DFT results

Zn₂Ni₃O₈(201) surface in C2/m, no. 12, terminated by a half layer of Ni over 2 O, from the bulk band edges
functional: r²SCAN+U
surface ionization energy: 6.51 eV

tetragonal La-1111(113) surface, terminated by 0.5 As (out of Fe₂As₂) over La, from the bulk band edges
functional: HSE
surface ionization energy: 3.69 eV